DFT results

zinc-blende BN, interstitial chromium diffusion, neutral charge state by RPA+ on HSE06's orbitals (remark: At the highest saddle the closed shell isn't the lowest electronic state; In earlier runs, with structures that HSE06 relaxed itself, its barrier was 4.14 eV, so r2SCAN's may not suit this or the later methods; this method missed its lab check) -> migration barrier in all three dimensions 4.29 eV
C (space group Fd-3m), Ga migration by the vacancy mechanism, diamond-cubic, on C's site, paired with a vacancy of C, charge -2, unpaired electrons: 1 by DFT (r2SCAN) (remark: r2SCAN's barrier changed by -0.39 eV from the smaller supercell to the larger, so it may not be converged in the cell's size) -> energy barrier for three-dimensional migration 8.17 eV, highest saddle-point energy for solute jumps 8.17 eV
Sc2O3 (space group Ia-3), Zr migration by the vacancy mechanism, bixbyite, on Sc's site, paired with a vacancy of Sc, charge -2 by DFT (r2SCAN) -> energy barrier for three-dimensional migration 2.93 eV, highest saddle-point energy for solute jumps 2.93 eV
GeO2 (space group P42/mnm), V migration by the interstitial mechanism, rutile, charge +2, unpaired electrons: 3 by hybrid DFT (HSE06) -> migration barrier along [0 0 1] 1.44 eV
CoSi2 (space group Fm-3m), Ge migration by the vacancy mechanism, fluorite-type, on Co's site, paired with a vacancy of Co by DFT (r2SCAN) (remark: In r2SCAN the search met a form with two or more host atoms on other elements' sites, 1.7 eV under the path's top) -> energy barrier for three-dimensional migration 2.85 eV
rhombohedral TaLiO3 (space group R3c), interstitial gold diffusion, 3+ charge state by hybrid DFT (HSE06) -> energy barrier for three-dimensional migration 1.86 eV
bixbyite Y2O3, interstitial chlorine diffusion, 1+ charge state by DFT (r2SCAN) (remark: this method missed its lab check) -> migration barrier in all three dimensions 1.58 eV
silver bismuth tungsten oxide AgBiW2O8 (space group C2/m), interstitial silver diffusion, ion charge: 1, path: the easiest by r²SCAN on a learned potential's paths -> migration barrier 1.78 eV
NaI, I migration by the vacancy mechanism, rock-salt, charge +1 by hybrid DFT (HSE06) -> activation energy for one nearest-neighbor hop (4.57 Å) 0.69 eV
Ba2Sn intermetallic (space group Fm-3m), interstitial tin diffusion, path: the easiest by HSE06 on a learned potential's paths -> migration barrier 0.62 eV
BaRu2Al9 intermetallic (space group P6/mmm), interstitial aluminum diffusion, path: the easiest by r²SCAN on a learned potential's paths -> migration barrier 1.09 eV
ordered zinc-blende SiGe, interstitial manganese diffusion, 1+ charge state, unpaired electrons: 4 by DFT (r2SCAN) -> migration barrier in all three dimensions 0.51 eV
orthorhombic YF3, interstitial iron diffusion, 3+ charge state, unpaired electrons: 5 by hybrid DFT (HSE06) (remark: this method missed its lab check) -> migration barrier along [0 1 0] 1.78 eV
GaAs (space group F-43m), Cr migration by the interstitial mechanism, zinc-blende, charge +1, unpaired electrons: 5 by hybrid DFT (HSE06) -> energy barrier for three-dimensional migration 0.50 eV
monoclinic HfO2 (space group P2_1/c), interstitial lanthanum diffusion, 3+ charge state by hybrid DFT (HSE06) (remark: In r2SCAN a form with the displaced host atom further from the guest, or the host further rearranged, lies up to 0.1 eV below the lowest compact form) -> migration barrier along [1 1 0] 2.12 eV
Aurivillius-phase Ta2Bi2SrO9 (space group Cmc2_1), V_Sr migration, ion charge: 2, path: the easiest by HSE06 on a learned potential's paths -> migration barrier 4.06 eV
ZrO2 (space group P21/c), In migration by the interstitial mechanism, monoclinic, charge +3 by DFT (r2SCAN) -> (-1 0 2) in-plane migration barrier 2.17 eV, upper limit on E_mig for 3D diffusion 2.31 eV
wurtzite AlN, interstitial sodium diffusion, 1+ charge state by RPA+ on HSE06's orbitals (remark: r2SCAN's barrier changed by +0.40 eV from the smaller supercell to the larger, so it may not be converged in the cell's size; r2SCAN's value in the smaller cell, where this and the later corrections are taken, differs from the larger cell's by 0.42 eV; this method missed its lab check) -> activation energy for migration in the (0 0 1) plane 1.57 eV
cuprite Cu2O (space group Pn-3m), interstitial zinc diffusion, neutral charge state by hybrid DFT (HSE06) -> energy barrier for three-dimensional migration 0.76 eV
Al2O3 (space group C2/m), Ru migration by the interstitial mechanism, θ-phase, charge +1, unpaired electrons: 1 by DFT (r2SCAN) -> migration barrier along [0 1 0] 0.50 eV, upper-bound estimate of the (2 0 -1) in-plane migration energy barrier 2.43 eV, upper limit on E_mig for 3D diffusion 2.64 eV
hexagonal La2O3 (space group P-3m1), migration of the S_O–V_O pair, 2+ charge state by DFT (r2SCAN) -> (0 0 1) in-plane migration barrier 1.52 eV, upper limit on E_mig for 3D diffusion 2.19 eV
wurtzite ZnO, migration of the Ga_Zn–V_Zn pair, 1- charge state by CCSD(T) embedded in RPA+ (remark: this method missed its lab check) -> activation energy for migration in the (0 0 1) plane 1.59 eV
YOF (space group R-3m), Ga migration by the interstitial mechanism, rhombohedral, charge +3 by hybrid DFT (HSE06) (remark: In r2SCAN a form with the displaced host atom further from the guest, or the host further rearranged, lies up to 0.4 eV below the lowest compact form; In r2SCAN the search met a form with two or more host atoms on other elements' sites, 2.1 eV under the path's top) -> (0 0 1) in-plane migration barrier 1.96 eV
zinc-blende BAs (space group F-43m), interstitial zinc diffusion, neutral charge state by hybrid DFT (HSE06) (remark: In r2SCAN a form with the displaced host atom further from the guest, or the host further rearranged, lies up to 0.3 eV below the lowest compact form) -> energy barrier for three-dimensional migration 0.77 eV